Simulation summary

| Formula | Space group | System | Method | Result |
|---|---|---|---|---|
| Rh₆CoPt₂ | - | (100) film, about 11 Å thick (on the ordered crystal's own axes) | HISS | net magnetic moment μ 0.9 Bohr magnetons per atom |
| Li₂Cu₂TiS₄ | I4̄2m | - | r²SCAN+rVV10 | ΔHf -1.2 eV per atom |
| UCuSb₂ | P4/nmm | (100)-oriented surface, 6.4 Å film | DFT-LDA | net magnetic moment μ 0.6 Bohr magnetons per atom |
| ZrIr₂Cu | P4/mmm | neutral interstitial carbon atom, 32-atom cell | r2SCAN meta-GGA | DOS within ~0.4 eV of EF 0.431 states/eV per atom |
| Ba₃W₂O₉ | R3̄m | substitutional rubidium on the barium site (site 2 of 2), 1 in 6 | r2SCAN meta-GGA | cell spin magnetic moment 1 μ_B; maximum local spin moment 0.174 μ_B |
| SnGeTe3 | P-31m | - | r²SCAN+rVV10 | mean atomic volume 32 A^3/atom |
| MnAuAg | I4mm | - | PBEsol+DMFT | largest screened d-shell local moment in the paramagnetic phase 3.834 μ_B; largest instantaneous d-shell magnetic moment 3.921 μ_B |
| La4Pt3Cu | Pmm2 | Al substituting for Pt (site 3 of 3), 1 in 12 | DFT (PBEsol) | ΔE_sub 1.8 eV |